{"formula": "amorphous SiO2 with a surface OH density of 4.1 nm⁻²", "case": "band of the C-C stretch of CH3 bonded to C (mixed with the N-C stretch of CH2 bonded to C and N; rock of CH3 bonded to C; the lower in wavenumber of 2 such; one mode per cell) at the reacting site before the step O-H* + O-Hf(NEtMe)3* → (O)2Hf(NEtMe)2* + HNEtMe (earlier: Hf(NEtMe)4 binds at O-H and loses NEtMe as HNEtMe), 1.5 nm² surface cell", "xc": "rev-vdW-DF2", "remark": "not checked against measurements; one small patch, and a learned potential made the glass", "IR intensity per cell with the field normal to the surface [km/mol]": 35}